{"compound": "orthorhombic MnZn2O3", "space_group": "Cmc21, no. 36", "method": "r2SCAN meta-GGA", "E_form [eV/atom]": -1.71}
{"compound": "HgGa2O4", "space_group": "Fd-3m", "method": "r2SCAN+rVV10", "E_form [eV/atom]": -1.62}